With PBEsol+D4, we obtain for Rb6OTe2 (P-3m1) a static permittivity of 9. With DFT (PBEsol), we obtain for monoclinic Ba2Cu3AgO4 (C2/m) a static permittivity of 17. With DFT (PBEsol), we obtain for rhombohedral In3Al2P3As2 (R3m) (remark: doubtful) a static permittivity of 13. With DFT (PBEsol), we obtain for monoclinic Li3AgBr3I (Cm) a static permittivity of 5. With r2SCAN meta-GGA, we obtain for orthorhombic Li2S (Pnma) ((100) biaxial strain, ε = -0.5%) a static permittivity of 14. Calculations on cubic BaSiF6 (Fm-3m) ((001) biaxial strain, ε = +1.5%) with r²SCAN+D3(BJ) yield a static permittivity of 5. Calculations on rhombohedral NaBi2TaO6 (R3) with DFT (PBEsol) yield a static permittivity of 28. With DFT (PBEsol), we obtain for CdZnAl4O8 (R3m) a static permittivity of 10. With DFT (PBEsol), we obtain for BaSrTe2 (R-3m) (+3% uniaxial strain along [11-20]) a static permittivity of 12. With DFT (PBEsol), we obtain for rhombohedral InGa2AlP4 (R3m) (remark: doubtful) a static permittivity of 12. With DFT (PBEsol), we obtain for tetragonal CuAgHgI4 (I-4) (remark: doubtful) a static permittivity of 9. Calculations on InGaAl2P4 (Cm) (-1.5% biaxial strain in the (001) plane) with r2SCAN meta-GGA yield a static permittivity of 11. Calculations on monoclinic Zn3Al3SbAs2Se3 (Cm) with DFT (PBEsol) (remark: doubtful) yield a static permittivity of 12. Calculations on orthorhombic Sr2Sb2O7 (Imma) with DFT (PBEsol) yield a static permittivity of 15. Calculations on tetragonal BeZnSe2 (P-4m2) with r2SCAN meta-GGA yield a static permittivity of 9. Calculations on ZnIr2Te4 (Fd-3m) with DFT (PBEsol) (remark: doubtful) yield a static permittivity of 19. Calculations on rhombohedral RbAuF6 (R-3) with r²SCAN+D3(BJ)-ATM yield a static permittivity of 4. Calculations on orthorhombic KNbO3 (Amm2) ((001) biaxial strain, ε = -2.4%) with DFT (PBEsol) yield a static permittivity of 35. Experimentally, unstrained KNbO3 (perovskite, Amm2) has a static permittivity of 700 (298 K). With r2SCAN meta-GGA, we obtain for orthorhombic Sb2O5 (Fdd2) ((001) biaxial strain, ε = +2%) a static permittivity of 9. Measurements on Sb2O5 (phase not stated) find a static permittivity of 20 (anodic passive film on the metal). With DFT (PBEsol), we obtain for rhombohedral Rb2AuCl (R-3m) a static permittivity of 6. Calculations on B-Ta2O5 (C2/c) ((001) biaxial strain, ε = -1.5%) with r2SCAN meta-GGA yield a static permittivity of 29. Experiment gives unstrained Ta2O5 (phase not stated) a static permittivity of 25 (298 K, approximate). Calculations on tetragonal CaBeF4 (I41/a) ([110], [001] shear strain component = +3.6%) with DFT (PBEsol) yield a static permittivity of 8. With r2SCAN meta-GGA, we obtain for rhombohedral CaZn2WO6 (R3) a static permittivity of 20. Calculations on Mg3HgS4 (P-43m) with DFT (PBEsol) yield a static permittivity of 9.